Simulation summary

When Mg2ScNpN4 (P2/m) is calculated with r2SCAN meta-GGA, the me* (7° from [10−1]) is 1.1 m₀, the me* along b is 3.5 m₀ and the me* (5° from [101]) is 3.7 m₀.
When Li6NBr3 (P21/c) is calculated with r2SCAN meta-GGA, the pressure derivative of the band gap is 101 meV/GPa, the calculated band gap volume deformation potential is -2.52 eV, the calculated derivative of the smallest direct gap with respect to ln V is -2.52 eV and the hydrostatic bulk modulus is 25.1 GPa.
We ran r2SCAN shifted to the HSE06 gap on Rb2Mg2TeO6 (C2/m) and found that its zero-frequency electronic refractive index is 1.70, its clamped-ion dielectric permittivity ε(∞) is 2.90, its n(589 nm) is 1.72, its long-wavelength refractive-index anisotropy is 0.024, its optical birefringence at 589 nm is 0.024 and its Vd is 49.
When spinel manganese thiochromite (Fd-3m) is calculated with HSE06 hybrid DFT, the calculated minimum direct band gap is 2.58 eV.